Computed values

According to ωB97M-V//ωB97X-D3(BJ), the gas-phase dissociation AsH(iPr)⁻ → AsH⁻ + iPr (remark: not checked against measurements) has a dissociation energy at 0 K of 2.27 eV.